Computed values

## Sc3Pt3Zn2 (space group P63/mcm)
r²SCAN results
electric field gradient (EFG) Vzz at scandium nuclei: 2.92 ×10²¹ V/m²
asymmetry parameter of the electric field gradient at Sc: 0.43
abs(CQ) for Sc: 15.5 MHz
max. NQR freq. (Sc): 3.26 MHz
electric field gradient (EFG) Vzz at zinc nuclei: 0.00 ×10²¹ V/m²